{"compound": "bare Ru(0001) surface", "system": "tricarbonyl(trimethylenemethane)ruthenium adsorbed on a full inhibitor layer of (tert-butyl)(dimethylamino)dimethylsilane (bound by SiMe2(tBu)(NMe2) → SiC8H20N* + ½ H2; 1.9 per nm²), less one molecule per cell,, supercell area of 1.57 nm²", "method": "r2SCAN+rVV10", "smallest adsorbate–substrate Ru–Ru separation [Å]": 2.59, "d(C_ads–Ru_surf), shortest [Å]": 2.00, "height of the precursor Ru atom above the topmost heavy atom of the undisturbed layer [Å]": -3.5, "sum of the Bader net atomic charges over the adsorbed molecule [e]": -1.54}
{"compound": "a-SiO2 with an OH site density of 4.1 sites/nm²", "system": "MoCl5 adsorbed on a full inhibitor layer of (dimethylamino)dimethyl(3,3,3-trifluoropropyl)silane (bound by SiMe2(C2H4CF3)(NMe2) + H* → SiC5H10F3* + C2H7N; 2.1 per nm²), supercell area of 1.45 nm²", "method": "transition-state theory on r2SCAN+rVV10", "remark": "not checked against measurements; one patch of a glass that a learned potential made; the slab has a lower form; with estimated vibrations", "Arrhenius activation energy for molecular desorption (400 °C) [eV]": 0.48, "log10 of the desorption prefactor of the molecularly adsorbed species in s⁻¹ at 400 °C": 16.5, "log10 of the rate constant for non-dissociative desorption in s⁻¹ at 250 °C": 11.9, "log10 of the rate constant for non-dissociative desorption in s⁻¹ at 400 °C": 12.9}
{"compound": "amorphous HfO2 with 6.7 OH per nm²", "system": "reaction [C3H7O]* + HfCl4 → Cl* + [C3H7O]HfCl3 at a full inhibitor layer of isopropanol (bound by iPrOH + OH* → C3H7O* + H2O; 5.0 per nm²), 1.19 nm² cell, gas at 10 Pa", "method": "transition-state theory on ωB97M-V//r2SCAN+rVV10", "remark": "not checked against measurements; from a constrained structure, not a true saddle; one patch of a glass that a learned potential made; other bonds change too; the top may be a constrained point on the way into the layer; with estimated vibrations", "Arrhenius activation energy for reaction from the adsorbed state (250 °C) [eV]": 0.79, "decadic logarithm of the rate coefficient in s⁻¹ for reaction out of the adsorbed state at 250 °C": 4.0, "log10 kr (reverse reaction, kr in s⁻¹) at 250 °C": 3.7, "lg of the reactive collision probability at the surface at 250 °C": -8.5}
{"compound": "bare Cu(111) surface", "system": "reaction [C8H17O3P]H* + Ru(EtCp)2 → [C8H17O3P]Ru(EtCp)* + EtCpH (Ru(EtCp)2 = bis(ethylcyclopentadienyl)ruthenium) at a full inhibitor layer of octylphosphonic acid (bound by OctPO3H2 → PC8H18O3* + ½ H2; 5.4 per nm²), less one molecule per cell,, at a gas pressure of 10 Pa, in a 1.48 nm² simulation cell", "method": "transition-state theory on r2SCAN+rVV10", "remark": "not checked against measurements; from a constrained structure, not a true saddle; the final products' energy is unknown; the reference layer relaxed to a lower form; with estimated vibrations", "log10 of the net turnover frequency in s⁻¹ at 150 °C, neglecting competing reactions": -81.9, "log10 of the net turnover frequency in s⁻¹ at 250 °C, neglecting competing reactions": -66.3, "log10 of the net turnover frequency in s⁻¹ at 350 °C, neglecting competing reactions": -55.7}
{"compound": "bare TiN(100) surface", "system": "tricarbonyl(trimethylenemethane)ruthenium adsorbed on a full inhibitor layer of butanoic acid (bound by nPrCOOH → C4H7O2* + ½ H2; 5.6 per nm²), at a gas pressure of 10 Pa, in a 1.78 nm² simulation cell", "method": "transition-state theory on optB88-vdW//r2SCAN+rVV10", "remark": "not checked against measurements; its electronic state is in doubt; with estimated vibrations", "common logarithm of the fraction of sites occupied by the intact molecule at equilibrium at 250 °C, disregarding reactions": -8.6}
{"compound": "bare W(110)", "system": "reaction C2H5S2* → C2H5S* + S* at a full inhibitor layer of 1,2-ethanedithiol (bound by ethanedithiol → C2H5S2* + ½ H2; 3.4 per nm²), 1.48 nm² cell", "method": "r2SCAN+rVV10", "Bader atomic charge of the C atom taking part in the reaction, at the transition state [e]": -0.17}